Simulation summary

[HISS] Sn6Cu5Au(11-20) surface [No. 162], thickness t = 10.8 Å: theoretical bandgap = 0.0 eV
[r²SCAN+SOC] ZrSc4N4 [No. 87], indium atom occupying a scandium lattice site (In_Sc), substitution level 1/16: density of states within about 0.4 eV of the Fermi energy = 0.345 states/eV per atom
[DFT (r2SCAN)] Bi2Ge3O9 [P63/m], Re substituting for Bi, 1 in 4: total magnetization of the cell = 2 Bohr magnetons
[DFT (r2SCAN)] Mo11Ti(010) surface [No. 65], thickness t = 6.6 Å: density of states within about 0.2 eV of the Fermi energy = 0.980 states/eV per atom
[DFT (PBEsol)] Sc2Co3Au4 [Fmmm]: net magnetic moment μ = 0.4 Bohr magnetons per atom
[r²SCAN+SOC] Zn8NbZr2Hf [No. 8], neutral vacant zirconium site (Va_Zr) (next to 1 Nb, 12 Zn and 3 Zr), 36-site supercell: density of states within about 0.4 eV of the Fermi energy = 0.755 states/eV per atom
[DFT (PBEsol)] In2CuSe3Cl [No. 8]: formation energy from the elements = -0.5 eV atom⁻¹
[DFT (r2SCAN)] SnTi3C [No. 63], neutral vacant tin site (Va_Sn), 30-site supercell: density of states within about 0.4 eV of the Fermi energy = 0.708 states/eV per atom
[DFT (r2SCAN)] GaTi2C MAX phase [No. 194], selenium atom occupying a carbon lattice site (Se_C), substitution level 1/8: substitution energy = 2.2 eV
[DFT (PBEsol)] Y2Cu2GeSn [No. 156]: formation energy from the elements = -0.7 eV atom⁻¹
[hybrid DFT (HSE06)] Zr5Si2As [No. 69], neutral nitrogen interstitial (N_i), 32-atom supercell, referenced to the pure elements (remark: doubtful: it includes the strain energy of another functional's geometry): ΔEf = -2.5 eV
[DFT (r2SCAN)] VNbCSn [No. 187], neutral vacant niobium site (Va_Nb), 32-atom supercell, referenced to the pure elements: ΔEf = 2.7 eV
[DFT (r2SCAN)] Pd8Si [I4/mmm]: mean atomic volume = 15 Å^3/atom
[GFN1-xTB (tight binding)] Al3InP3As [No. 6]: B0 = 67 GPa
[DFT-LDA] Y5S7 [No. 12], neutral vacant yttrium site (Va_Y) (site 3 of 3), supercell size: 36 atoms, chemical potential limit: S-rich (remark: doubtful: it includes the strain energy of another functional's geometry): ΔEf = -1.1 eV
[DFT-LDA] NiCoRhIr(11-20) surface [No. 160], thickness t = 7.9 Å: net magnetic moment μ = 0.6 Bohr magnetons per atom
[DFT-LDA] Hf3S4Te2 [No. 164], neutral vacant sulfur site (Va_S) (site 2 of 2), 36-site supercell: density of states within about 0.4 eV of the Fermi energy = 0.353 states/eV per atom
[r²SCAN+SOC] CsAsF4 [C2]: average electron effective mass = 1.35 m0
[DFT (r2SCAN)] BiMg2Na3O6 [No. 12], neutral lithium interstitial (Li_i), 36-site supercell: largest atomic shift in the host crystal = 0.336 Å
[HISS] AlZn2Y3Mg3(10-10) surface [No. 189], thickness t = 13.1 Å (remark: doubtful: it includes the strain energy of another functional's geometry): surface energy γ = 1.3 J/m²
[r²SCAN+D3(BJ)] C3NH5Br [No. 2], free-standing 2D crystal, 2-layer-thick film: valence band maximum below the vacuum level = 7.0 eV
[HSEsol] ZrRhAg2 [I4/mmm], (100) surface, 3.8 Å film (remark: doubtful: it includes the strain energy of another functional's geometry): surface energy γ = 1.8 J/m²
[DFT (r2SCAN)] MnCo4 [P-1]: density of states within about 0.4 eV of the Fermi energy = 0.757 states/eV per atom, near-EF spin polarization = -56.78 %, maximum local spin moment = 3.196 Bohr magnetons
[SevenNet-l3i5 (machine-learned potential)] VIr2Al8 [Immm], Ge substituting for Al (next to 7 Al, 3 Ir and 1 V), 1 in 32: substitution energy = 0.8 eV